Crystal  Symmetry  System  Theory  Result  observed
wurtz-stannite Ag2CdSiS4  -  -  r²SCAN+rVV10  density 4.60 g/cm³; signed distance to the hull of all other phases (positive above) -8 meV/atom; E_coh per atom 3.65 eV per atom  -
Ti5CuSn3  P63/mcm  -  r²SCAN+rVV10  density 6.89 g/cm³; signed distance to the hull of all other phases (positive above) -16 meV/atom; E_coh per atom 4.76 eV per atom; total DOS at the Fermi energy 0.64 per eV per atom  -
VO2(M1)  P21/c  -  r²SCAN+U+rVV10  density 4.68 g/cm³  density = 4.65 g/cm³ (monoclinic, X-ray density)
Sr32TaV7N32  P1  -  r2SCAN  density 4.66 g/cm³; signed distance to the hull of all other phases (positive above) 25 meV/atom; E_coh per atom 4.60 eV per atom  -
Ti6In2O  C2/m  -  r2SCAN  density 6.03 g/cm³; signed distance to the hull of all other phases (positive above) -27 meV/atom; E_coh per atom 4.81 eV per atom; total DOS at the Fermi energy 0.47 per eV per atom  -
Zr15WSi16  Cm  -  r2SCAN  density 5.98 g/cm³; signed distance to the hull of all other phases (positive above) 37 meV/atom; E_coh per atom 6.15 eV per atom; total DOS at the Fermi energy 0.30 per eV per atom  -
Ti6Ga2N  P4/mmm  -  r2SCAN  density 5.48 g/cm³; signed distance to the hull of all other phases (positive above) 54 meV/atom; E_coh per atom 5.04 eV per atom; total DOS at the Fermi energy 0.80 per eV per atom  -
layered perovskite Ca3Ti2O7  -  -  r2SCAN  density 3.81 g/cm³; signed distance to the hull of all other phases (positive above) 11 meV/atom; E_coh per atom 6.36 eV per atom  density = 3.75 g/cm³ (annealed at 1200 C)
Ni32B24N  C2  no spin  r2SCAN  density 7.56 g/cm³; E_coh per atom 5.53 eV per atom; total DOS at the Fermi energy 0.384 per eV per atom  -
kilchoanite (Ca3Si2O7)  -  -  r2SCAN  density 3.00 g/cm³; signed distance to the hull of all other phases (positive above) 1 meV/atom; E_coh per atom 6.26 eV per atom  density = 2.99 g/cm³ (kilchoanite, orthorhombic, natural mineral)
Na3SbTe3  P213  -  r²SCAN+rVV10  density 4.41 g/cm³; signed distance to the hull of all other phases (positive above) 9 meV/atom; E_coh per atom 2.72 eV per atom  -
AgBiS  Pnma  -  r²SCAN+rVV10  density 6.99 g/cm³; signed distance to the hull of all other phases (positive above) 175 meV/atom; E_coh per atom 3.01 eV per atom  -
Fe2Pd5  I4/mmm  -  r2SCAN  density 10.71 g/cm³; signed distance to the hull of all other phases (positive above) 12 meV/atom; E_coh per atom 4.41 eV per atom; total DOS at the Fermi energy 0.58 per eV per atom  -
LaGeSe3  P21/c  -  r²SCAN+rVV10  density 5.61 g/cm³; signed distance to the hull of all other phases (positive above) 2 meV/atom; E_coh per atom 4.62 eV per atom  -
Mo11FeSi24  C2  -  r2SCAN  density 6.23 g/cm³; signed distance to the hull of all other phases (positive above) 67 meV/atom; E_coh per atom 5.35 eV per atom  -
TiAsTe  Immm  -  PBEsol  density 7.10 g/cm³; signed distance to the hull of all other phases (positive above) -50 meV/atom; total DOS at the Fermi energy 0.12 per eV per atom  -
Hf3SiO8  I-42m  -  r2SCAN  density 9.07 g/cm³; signed distance to the hull of all other phases (positive above) 58 meV/atom; E_coh per atom 7.44 eV per atom  -
Y2N  P-3m1  -  r2SCAN  density 5.03 g/cm³; E_coh per atom 5.59 eV per atom; total DOS at the Fermi energy 0.418 per eV per atom  -
Ca5V3O12  Pnma  -  r2SCAN  density 3.22 g/cm³; signed distance to the hull of all other phases (positive above) -9 meV/atom; E_coh per atom 6.02 eV per atom; total DOS at the Fermi energy 0.44 per eV per atom  -
Ba2GeSe4  Ama2  -  r²SCAN+rVV10  density 4.91 g/cm³; signed distance to the hull of all other phases (positive above) 37 meV/atom; E_coh per atom 4.33 eV per atom  -
FeC3O3S  P-1  -  r²SCAN+rVV10  density 2.24 g/cm³; signed distance to the hull of all other phases (positive above) 300 meV/atom; E_coh per atom 5.62 eV per atom  -
VIn17Al18P36  Pm  -  r²SCANh  density 3.66 g/cm³; signed distance to the hull of all other phases (positive above) 32 meV/atom  -
LaIrSi  P213  -  r2SCAN  density 9.05 g/cm³; signed distance to the hull of all other phases (positive above) -68 meV/atom; E_coh per atom 6.34 eV per atom; total DOS at the Fermi energy 0.31 per eV per atom  -
Pb16HfTi15O48  Fm-3m  -  r²SCANh  density 8.47 g/cm³; signed distance to the hull of all other phases (positive above) 35 meV/atom  -